Relaxed structures from a DFT study of interstitial H near the interface of ZrO2/SiO2 on Si(001)

They can include metastable forms and reference structures, such as a clean host or a free molecule. Learned potentials proposed many of the starting structures, and made any amorphous part.

A periodic cell (H9O260Si244Zr66, charge -1), relaxed in HSE06:
579
Lattice="10.8885 10.8885 0 -10.8885 10.8885 0 1.0815 -0.3679 38.1182" pbc="T T T"
O -2.559 8.1 0.242
O -8.025 13.602 0.186
O 2.863 13.601 0.184
O -2.56 18.99 0.242
Si -1.419 9.255 0.288
Si -6.849 14.727 0.306
Si 4.039 14.725 0.306
Si -1.419 20.144 0.288
Si 1.602 1.716 0.438
Si 2.01 7.039 0.386
Si 1.603 12.602 0.436
Si 2.011 17.928 0.387
Si -3.682 6.962 0.519
Si -6.776 9.378 0.456
Si 4.112 9.376 0.455
Si -3.68 17.85 0.519
Si -1.705 3.561 0.645
Si -3.377 12.672 0.593
Si 7.511 12.672 0.595
Si -1.704 14.449 0.643
Si 0.251 8.134 1.567
Si -8.055 10.931 1.647
Si 2.833 10.93 1.647
Si 0.251 19.022 1.567
Si 3.029 5.448 1.735
Si -2.404 10.892 1.737
Si 8.485 10.892 1.738
Si -5.21 13.656 1.682
Si 5.678 13.656 1.683
Si 3.03 16.336 1.734
Si -2.576 5.373 1.826
Si -5.248 8.18 1.774
Si 5.641 8.178 1.774
Si -2.574 16.261 1.825
Si 0.107 2.746 1.878
Si 0.109 13.634 1.876
Si -1.097 6.781 3.018
Si -9.356 9.52 3.022
Si 1.533 9.519 3.022
Si -6.611 12.255 3.002
Si 4.277 12.254 3.003
Si -1.096 17.669 3.018
Si 1.565 4.145 3.088
Si -6.545 6.785 3.147
Si 4.343 6.786 3.148
Si -3.85 9.559 3.072
Si 7.039 9.559 3.072
Si 1.565 15.032 3.087
Si -1.101 1.279 3.215
Si -3.961 4.094 3.183
Si -1.1 12.167 3.212
Si -3.96 14.982 3.181
Si -7.973 8.176 4.408
Si -2.478 8.152 4.393
Si 2.915 8.177 4.409
Si -5.254 10.903 4.407
Si 5.634 10.902 4.408
Si -7.956 13.616 4.4
Si 2.932 13.615 4.4
Si -2.478 19.039 4.393
Si -2.536 2.694 4.46
Si 0.217 5.475 4.461
Si -10.629 10.821 4.518
Si 0.259 10.821 4.517
Si -2.535 13.582 4.458
Si 0.218 16.362 4.46
Si -5.244 5.453 4.559
Si -5.244 16.341 4.558
Si -1.152 4.078 5.795
Si 4.255 4.067 5.826
Si -3.828 6.822 5.825
Si 1.571 6.831 5.802
Si -6.599 9.529 5.783
Si -1.148 9.483 5.819
Si 4.289 9.53 5.783
Si -9.278 12.246 5.808
Si -3.901 12.238 5.802
Si 1.609 12.246 5.808
Si 6.985 12.238 5.804
Si -1.151 14.965 5.793
Si 4.254 14.956 5.827
Si -3.828 17.709 5.824
Si 1.572 17.718 5.801
Si -1.148 20.371 5.818
Si -2.522 10.871 7.138
Si 8.366 10.871 7.137
Si 0.218 2.714 7.153
Si -2.493 5.435 7.186
Si 2.913 5.459 7.159
Si 0.209 8.144 7.189
Si -5.223 8.178 7.16
Si 5.665 8.177 7.159
Si -7.932 10.893 7.181
Si 2.954 10.893 7.182
Si -5.246 13.603 7.161
Si 0.216 13.602 7.154
Si 5.639 13.604 7.164
Si -2.492 16.322 7.184
Si 2.912 16.347 7.16
Si 0.211 19.031 7.187
Si -1.168 1.348 8.496
Si -3.886 4.069 8.521
Si 1.564 4.101 8.513
Si -6.59 6.796 8.514
Si 4.299 6.796 8.513
Si -9.312 9.514 8.518
Si -3.857 9.531 8.528
Si 1.574 9.516 8.521
Si 7.03 9.532 8.525
Si -1.17 12.237 8.498
Si -6.568 12.252 8.546
Si 4.314 12.254 8.548
Si -3.886 14.957 8.519
Si 1.562 14.989 8.515
Si -1.142 6.794 8.56
Si -1.141 17.678 8.559
Si 11.063 10.853 9.848
Si 2.961 2.771 9.858
Si -5.238 5.432 9.886
Si 0.213 5.428 9.909
Si 5.652 5.432 9.885
Si -7.933 8.168 9.882
Si -2.52 8.16 9.908
Si 2.956 8.169 9.881
Si 8.37 8.159 9.9
Si -5.191 10.897 9.896
Si 0.17 10.854 9.852
Si 5.696 10.899 9.892
Si -2.54 13.582 9.879
Si 8.353 13.582 9.877
Si 2.953 13.659 9.866
Si 0.212 16.314 9.913
Si 1.572 1.362 11.089
Si 1.558 12.255 11.1
Si -1.2 4.071 11.22
Si 1.59 6.807 11.239
Si 6.991 6.8 11.246
Si -6.528 9.516 11.226
Si 4.358 9.521 11.222
Si -1.206 14.96 11.224
Si 1.59 17.695 11.242
Si 4.322 4.092 11.297
Si -3.898 6.796 11.251
Si -1.18 9.525 11.29
Si 9.712 9.52 11.281
Si -3.86 12.234 11.315
Si 7.029 12.235 11.308
Si 4.319 14.981 11.298
Si 0.188 2.641 12.444
Si -7.915 10.959 12.426
Si 2.968 10.962 12.425
Si 0.166 13.526 12.462
Si -2.551 5.439 12.608
Si 2.971 5.506 12.63
Si 0.224 8.157 12.6
Si -2.553 16.334 12.609
Si 2.97 16.395 12.635
Si 0.223 19.047 12.601
Si -5.206 8.16 12.665
Si 5.686 8.168 12.657
Si -2.558 10.835 12.725
Si 8.336 10.833 12.709
Si -5.21 13.606 12.69
Si 5.683 13.609 12.686
Si 1.54 4.029 13.727
Si 1.526 14.922 13.724
Si -9.211 9.586 13.764
Si 1.67 9.591 13.766
Si 4.278 12.197 13.949
Si 9.802 12.189 13.923
Si -1.154 6.801 13.95
Si -6.609 12.188 13.958
Si -1.111 12.197 13.964
Si -1.157 17.693 13.956
Si -6.63 6.903 14.091
Si 4.257 6.913 14.077
Si -3.879 14.995 14.068
Si 7.017 14.986 14.072
Si -3.883 9.463 14.178
Si 7.012 9.468 14.17
Si 2.623 2.508 15.1
Si 0.049 5.161 15.083
Si 2.617 13.404 15.086
Si 0.043 16.054 15.092
Si 0.565 0.167 15.175
Si -2.142 2.923 15.205
Si 3.29 8.778 15.239
Si 5.108 10.4 15.244
Si 0.563 11.06 15.184
Si -2.17 13.836 15.243
Si -7.607 8.764 15.251
Si -5.787 10.388 15.26
Si -5.027 5.751 15.368
Si 5.85 5.76 15.356
Si -2.635 7.835 15.492
Si 8.246 7.838 15.496
O 1.56 1.382 15.612
O 1.563 12.274 15.608
O -1.039 4.056 15.669
O -1.049 14.958 15.687
O -3.807 6.747 15.781
O 7.065 6.757 15.786
H 0.834 5.783 16.169
H 0.83 16.675 16.178
O 3.033 3.311 16.447
O 3.021 14.223 16.425
O 8.253 12.995 16.531
O 0.333 10.246 16.588
H 5.388 10.824 16.645
O -2.71 13.082 16.586
O 0.314 21.131 16.574
O 2.527 8.681 16.715
H -5.502 10.82 16.657
O 2.484 19.544 16.705
O 5.117 5.42 16.768
O 5.144 16.298 16.785
O -1.954 8.1 16.966
O -1.979 18.988 16.979
Si 1.308 9.367 17.564
Si 1.289 20.262 17.561
O 6.44 14.313 17.739
O -4.411 14.462 17.927
Si 2.566 3.389 17.997
O -0.848 5.923 18.003
Si 7.859 13.569 17.995
Si 2.575 14.273 17.981
O -0.836 16.837 18.035
O 1.047 3.995 18.104
Si -3.022 13.64 18.079
O 1.074 14.909 18.13
Si 5.344 15.439 18.135
Si 5.308 4.659 18.176
Si -1.075 7.511 18.212
O 0.372 8.231 18.218
Si -1.102 18.421 18.237
O 0.333 19.162 18.253
O -1.71 3.511 18.479
O -1.658 14.415 18.523
O 2.623 1.921 18.633
O 2.613 12.782 18.573
O 3.846 15.047 18.647
O 3.815 4.212 18.657
Si -0.416 4.501 18.667
O -8.921 10.284 18.705
O 1.953 10.263 18.742
Si -0.381 15.422 18.7
O 7.468 12.416 19.03
O -3.406 12.48 19.101
H -5.421 7.908 19.327
O -4.821 5.301 19.354
O 5.923 5.575 19.358
O -1.813 7.771 19.649
Si -8.863 11.653 19.575
Si 2.034 11.661 19.563
O -1.882 18.664 19.661
O 0.509 1.225 19.939
O 0.533 12.153 19.95
O 6.616 10.126 20.042
O -4.283 10.228 20.149
O -0.217 4.723 20.241
Si 7.504 11.468 20.328
O -0.179 15.652 20.275
Si -3.377 11.532 20.406
O 9.083 11.143 20.546
O -1.791 11.193 20.592
Si -4.513 5.039 20.911
O -8.019 11.488 20.927
O 2.918 11.526 20.902
Si -4.521 16.115 20.881
Zr -4.996 8.59 20.973
Si -0.523 1.014 21.141
O -3.075 15.463 21.148
O -3.068 4.429 21.248
Si -0.5 11.948 21.155
Si -1.733 7.984 21.26
Si -1.686 18.914 21.262
Zr 5.968 8.84 21.378
O 5.248 14.929 21.542
O -5.62 15.101 21.529
O -4.6 6.514 21.576
O 6.365 6.699 21.572
O -0.473 19.825 21.609
O 3.223 5.8 21.75
O 7.032 12.14 21.709
O -0.635 8.981 21.761
O -3.825 12.228 21.782
O 3.356 16.704 21.778
Zr -1.159 4.463 21.903
O 4.119 8.264 21.919
O -3.161 8.465 21.929
Zr -1.181 15.392 21.898
O -0.846 2.409 21.962
O -0.844 13.336 21.983
O -1.579 6.575 22.102
O -6.664 8.323 22.107
O 7.866 8.617 22.073
O -1.58 17.509 22.121
O 1.527 7.746 22.221
O 1.624 18.622 22.229
O 2.864 3.18 22.255
Si 3.877 4.418 22.291
O 2.789 14.1 22.259
Si 3.887 15.267 22.308
Si 2.994 7.233 22.449
O 0.194 11.209 22.421
O 11.001 11.155 22.43
Si 3.078 18.114 22.507
O 5.384 10.299 22.671
O -5.888 10.672 22.767
Zr -7.663 11.913 22.833
Zr 3.095 11.957 22.83
O 0.401 4.819 23.237
Zr 0.662 9.257 23.217
O 0.383 15.73 23.246
Zr 0.699 20.125 23.204
Zr -3.351 6.652 23.366
Zr 7.579 6.69 23.41
O 2.579 10 23.363
O -8.357 10.003 23.461
Zr -4.426 11.837 23.629
Zr 6.568 11.784 23.612
O 4.842 12.835 23.677
O 1.603 1.825 23.832
O -6.027 13.049 23.797
O 3.821 4.687 23.935
O 1.59 12.737 23.857
O -4.428 15.97 23.937
Zr -0.438 1.552 24.049
O -2.036 4.888 24.022
O -4.427 5.024 23.958
O 3.85 15.482 23.96
O -2.045 15.816 24.023
O 3.323 7.275 24.119
O 5.87 7.667 24.126
Zr -0.479 12.473 24.067
O 8.409 12.905 24.1
O -2.477 12.966 24.137
Zr 1.855 3.823 24.246
O -4.993 7.607 24.198
Zr -6.403 9.259 24.185
Zr 4.413 9.253 24.241
O 3.353 18.092 24.165
Zr 1.836 14.753 24.272
Zr -0.478 6.044 24.816
O 0.557 7.864 24.772
Zr -0.47 16.942 24.847
O 0.575 18.733 24.765
O -2.183 7.453 24.852
O -4.592 10.166 24.905
O 10.626 10.637 24.863
O -0.264 10.656 24.85
O -2.168 18.373 24.885
O 6.223 10.197 24.994
Zr 5.023 5.987 25.091
Zr 7.521 14.532 25.148
Zr -3.385 14.557 25.134
Zr 5.035 16.841 25.119
O 3.699 11.218 25.212
O -7.132 11.282 25.248
O 0.1 3.102 25.361
O 0.098 14 25.373
O 1.361 5.516 25.559
O 6.563 12.607 25.621
O 1.371 16.398 25.577
O -4.322 12.589 25.674
Zr 4.525 13.115 25.821
Zr -6.359 13.152 25.902
O 2.693 3.072 26.017
O 2.702 13.933 26.015
Zr 2.122 7.335 26.125
O -7.188 8.809 26.102
O 3.703 8.783 26.147
O 5.588 14.922 26.086
O -5.291 14.97 26.059
Zr 2.153 18.24 26.123
O -4.193 6.291 26.481
O 6.692 6.32 26.46
O 3.742 6.06 26.631
O -2.292 9.78 26.629
O 8.598 9.792 26.649
O -1.124 6.028 26.7
O -1.123 16.913 26.72
O 3.752 16.949 26.654
Zr -4.083 10.691 26.824
Zr -2.594 7.6 26.858
Zr 8.295 7.612 26.895
Zr -0.377 10.44 26.912
Zr 10.524 10.449 26.914
Zr 6.805 10.681 26.869
O 1.469 0.811 27.011
O 1.277 9.151 27.01
Zr -7.851 10.49 27.019
Zr 3.024 10.487 27.043
O 1.467 11.693 27.014
O -2.906 14.661 27.043
O 1.279 20.038 27.009
O -2.902 3.768 27.057
O -0.958 1.487 27.179
Zr 0.926 2.753 27.248
O -0.956 12.37 27.169
Zr 0.933 13.638 27.27
O -6.16 11.777 27.516
O 4.707 11.815 27.472
O -4.429 8.882 27.687
O 6.484 8.863 27.706
Zr -4.39 4.932 28.034
Zr -4.4 15.816 28.006
O -0.91 7.967 28.127
O -0.914 18.849 28.148
O 1.879 6.885 28.189
O 1.898 17.79 28.192
O -0.503 3.95 28.336
O -3.613 12.015 28.314
O 7.257 12.053 28.31
O -0.508 14.832 28.34
O 2.237 3.781 28.464
Zr -2.014 13.392 28.534
Zr 8.888 13.401 28.549
O 2.24 14.683 28.463
Zr 3.34 5.487 28.624
O -5.977 14.536 28.553
O 4.905 14.584 28.629
Zr 3.355 16.391 28.643
O -2.858 6.2 28.686
O -2.87 17.086 28.683
Zr -0.931 5.904 28.866
Zr -0.94 16.783 28.884
O -5.686 6.423 28.998
O 5.192 6.4 28.986
O -8.079 9.693 29.015
O 2.792 9.692 29.025
O -0.269 10.358 29.02
O 10.625 10.353 29.025
Zr 0.826 8.54 29.124
Zr 0.838 19.425 29.123
Zr 5.598 12.789 29.35
Zr -5.284 12.749 29.351
Zr 5.775 8.336 29.54
Zr -5.112 8.364 29.532
O 0.894 12.787 29.537
O 0.878 1.899 29.553
O -3.602 14.352 29.561
O 7.294 14.361 29.574
O 5.398 10.502 29.81
O -5.481 10.521 29.857
O 3.724 12.411 30.048
O -7.17 12.412 30.05
O 0.149 6.982 30.263
O 0.157 17.866 30.267
Zr 2.341 2.978 30.361
O -1.65 12.762 30.433
O 9.229 12.751 30.444
Zr 2.347 13.875 30.359
O 2.881 5.121 30.52
O -3.507 8.252 30.545
O 2.87 16.017 30.531
O 7.378 8.239 30.553
Zr -7.296 10.373 30.681
Zr 3.606 10.373 30.678
Zr -0.007 11.394 30.747
Zr 10.881 11.387 30.752
O -1.34 4.635 30.951
O 0.922 9.384 31.044
O -1.341 15.533 30.95
O 0.941 20.27 31.043
O -6.454 8.5 31.075
O 4.44 8.498 31.078
O -5.041 13.391 31.427
O 5.852 13.384 31.429
Zr -2.975 14.144 31.56
Zr 7.92 14.141 31.572
O 1.946 0.88 31.791
O 1.946 11.769 31.784
O 1.072 3.708 31.86
O 1.07 14.59 31.855
Si -3.179 8.44 32.112
Si 7.712 8.437 32.119
O 3.525 3.415 32.233
Si -0.3 4.51 32.164
O 3.528 14.303 32.229
Si -0.299 15.398 32.163
O -3.807 4.943 32.279
Zr 0.271 7.906 32.315
O -3.807 15.835 32.275
Zr 0.279 18.792 32.314
O 2.424 7.234 32.437
O -1.715 7.891 32.377
O 2.423 18.121 32.441
O -1.71 18.78 32.376
O -3.432 9.98 32.508
O 7.457 9.979 32.508
O -1.01 10.991 32.456
O 9.88 10.983 32.463
Zr 2.526 5.204 32.632
Zr 2.526 16.092 32.638
Si -6.057 13.503 32.694
Si 4.833 13.5 32.693
O 0.348 5.846 32.784
O -3.055 12.624 32.819
O 7.835 12.62 32.832
O 0.351 16.731 32.786
O -4.359 7.607 32.942
O -7.685 9.862 32.889
O 3.204 9.861 32.883
O 6.533 7.608 32.952
Zr -6.81 7.984 33.146
Si -2.475 11.156 33.108
Si 8.415 11.151 33.114
O -6.642 12.035 33.086
O 4.246 12.031 33.08
O 4.756 5.972 33.163
Zr 4.075 7.982 33.151
Si -8.147 11.386 33.172
Si 2.739 11.385 33.166
O 4.754 16.859 33.162
O -1.076 3.611 33.304
Si -4.492 5.962 33.289
Si 6.399 5.962 33.291
O -1.075 14.5 33.302
O -5.458 14.204 34.043
O 5.431 14.2 34.043
O 0.297 8.721 34.132
O 0.3 19.608 34.131
O 1.923 0.798 34.5
O 1.924 11.685 34.495
O 2.434 5.233 34.597
O 2.435 16.12 34.602
O -3.684 5.856 34.705
O -2.615 10.975 34.733
O 8.273 10.967 34.739
O -3.68 16.738 34.705
Si -0.88 3.447 34.95
Si -0.878 14.336 34.947
O 3.42 7.638 35.012
O 3.425 18.526 35.01
O 0.639 2.892 35.318
O 0.64 13.777 35.316
O 3.497 2.53 35.547
O -1.249 4.911 35.52
O -1.622 7.464 35.457
O -2.069 13.399 35.471
O 3.497 13.415 35.545
O 8.821 13.395 35.472
O -1.243 15.8 35.519
O -1.619 18.351 35.456
Si 1.968 1.947 35.648
Si 2.449 6.474 35.627
Si -0.131 8.141 35.564
Si 1.969 12.832 35.645
Si -5.768 13.68 35.566
Si 5.121 13.677 35.566
Si 2.453 17.364 35.628
Si -0.128 19.029 35.563
Si -2.397 6.061 35.681
O -4.669 12.469 35.712
O 6.22 12.465 35.713
Si -2.393 16.948 35.681
Si -3.058 12.142 35.754
Si 7.831 12.138 35.756
O 0.946 6.997 35.933
O 0.951 17.888 35.936
O -0.084 9.213 36.816
O -5.448 14.672 36.826
O 5.441 14.669 36.825
O -0.084 20.103 36.815
O 1.888 1.238 37.106
O 2.877 5.901 37.091
O 1.889 12.123 37.103
O 2.881 16.79 37.092
O -3.029 6.003 37.178
O -3.025 16.89 37.178
O -2.73 11.677 37.258
O 8.157 11.676 37.261
H -0.142 3.623 37.438
H -5.046 9.584 37.366
H 5.843 9.582 37.365
H -0.141 14.51 37.436
O -6.779 7.881 38.101
O 4.11 7.879 38.099
